Computed values

At the DFT (r2SCAN) level, ScHfN2 (space group P4/mmm) shows a net magnetic moment μ of 0.00 Bohr magnetons per atom.

According to DFT (r2SCAN), hexagonal Hf2NiBeSi2 (space group P-6m2, No. 187) has a net magnetic moment μ of 0.00 Bohr magnetons per atom.

At the r2SCAN+rVV10 level, marcasite-type iron diphosphide shows a net magnetic moment μ of 0.00 Bohr magnetons per atom.

At the r2SCAN+rVV10 level, tetragonal Be8P2Se5 (space group P4_2/nmc, No. 137) shows a net magnetic moment μ of 0.00 Bohr magnetons per atom.

According to DFT (r2SCAN), orthorhombic lanthanum nitride (LaN) (space group Cmcm, No. 63) has a net magnetic moment μ of 0.00 Bohr magnetons per atom.

According to hybrid DFT (HSE06), orthorhombic silver copper sulfide (AgCuS) (space group Cmcm, No. 63) has a net magnetic moment μ of 0.00 Bohr magnetons per atom.

According to DFT (r2SCAN), cubic ScMoTc2 (space group Fm-3m, No. 225) (remark: the magnetic order is undecided) has a net magnetic moment μ of 0.08 Bohr magnetons per atom.

At the r2SCAN+rVV10 level, monoclinic Sc2ReC2 (space group C2/m, No. 12) shows a net magnetic moment μ of 0.00 Bohr magnetons per atom.

According to DFT (r2SCAN), tetragonal LiBeP (space group P4/nmm, No. 129) has a net magnetic moment μ of 0.00 Bohr magnetons per atom.

According to DFT (r2SCAN), monoclinic NiP4 (space group P2_1, No. 4) has a net magnetic moment μ of 0.00 Bohr magnetons per atom.

According to HSE06+D3, antiperovskite Na3OCl has a net magnetic moment μ of 0.00 Bohr magnetons per atom.

According to DFT (PBEsol), YTh (space group P4/mmm) has a net magnetic moment μ of 0.00 Bohr magnetons per atom.

According to DFT (r2SCAN), monoclinic Rh2Al9 (space group P2_1/c, No. 14) has a net magnetic moment μ of 0.00 Bohr magnetons per atom.

According to r2SCAN+rVV10, LiYCSe (space group C2/m) has a net magnetic moment μ of 0.00 Bohr magnetons per atom.

According to DFT (r2SCAN), Mg2BC (space group P63/mmc) has a net magnetic moment μ of 0.00 Bohr magnetons per atom.

According to DFT (r2SCAN), orthorhombic Dy2Ti3O9 (space group Pnma, No. 62) (remark: 4f moments left out) has a net magnetic moment μ of 0.00 Bohr magnetons per atom.